Calculated properties

Compound	Case	Functional	Remark	C 1s core-electron binding-energy shift referenced to the C with 2 H, O and C neighbours in gas-phase tetraethoxysilane [eV]
am-SiO2 with a surface OH concentration of 4.1 per nm²	C atom (in C2H5OSi; bonded to 2 H, O and C) of the adsorbed product of the step O-H* + (O)2Si(OEt)2* → (O)3Si(OEt)* + EtOH (earlier: Si(OEt)4 binds at O-H and loses OEt as EtOH, then the grafted group loses OEt as EtOH to another O-H), coverage 0.69 per nm²	PBEsol ΔSCF on r²SCAN+rVV10 geometries	not checked against measurements; one small patch, and a learned potential made the glass; the surface is metastable, as it has a lower form; the product may have lower forms	-0.04